Computed values

Task: estimate the HSE result for Al on Hf's site near the interface of monoclinic HfO2(001) on amorphous SiO2 (site bonded to 7 O atoms, 0.6 Å on the monoclinic HfO2 side of interface 2) (remark: one site in one model; this method missed its lab check).
Answer: vertical charge-transition level from 0 to -1, measured from the m-HfO2 valence-band maximum 3.03 eV, ionic relaxation energy in charge state -1 after a vertical transition from charge state 0 1.96 eV and ΔQ = (Σ mi ΔR_i²)^½ between charge states 0 and -1 3.8 amu^½ Å

Q: What does transition-state theory on PBEsol with r2SCAN+rVV10's prefactor give for a single Ir adatom at a close-packed step of Ag(100) (remark: the same calculation in r2SCAN+rVV10 missed its lab check on barriers; the adatom is metastable, as it's lower once it enters or rearranges the surface)?
A: The downhill hop rate across the step edge, per path, 25 °C is 5.7e-18 s⁻¹, the downhill hop rate across the step edge, per path, 100 °C is 5.7e-12 s⁻¹, the downhill hop rate across the step edge, per path, 250 °C is 4e-05 s⁻¹ and the downhill hop rate across the step edge, per path, 400 °C is 0.25 s⁻¹.

Q: What does r2SCAN on r2SCAN+rVV10 geometries give for the reaction Si-CH3 + CH3OH → Si-OCH3 + CH4 of one molecule with one Si-CH3 bond in organosilicate glass (SiCOH) with one methyl group to each Si (modelled as Si22C22O33H66) (at one 1.84 Å bond picked as typical, with the attacked Si bonded to 3 O and 1 C, and the leaving C to 3 H and 1 Si at angles of 110°, 111° and 112° to the bond) (remark: the same calculation in r2SCAN+rVV10 missed its lab check on reaction energies; the glass is a bond-switching model)?
A: The ΔEr (free gas + empty glass → reacted glass + free gaseous byproduct, < 0 if favorable) is -1.14 eV.

Task: estimate the HISS result for the nitrogen vacancy near the interface between hexagonal BN and monolayer WSe2 (5.1 Å into the h-BN from interface 1, at a site bonded to 3 B, Fermi level at the VBM of monolayer WSe2, against N2 molecules) (remark: one site in one model; includes a wider rearrangement of the stack; not checked against measurements).
Answer: formation energy (q = +1) 6.66 eV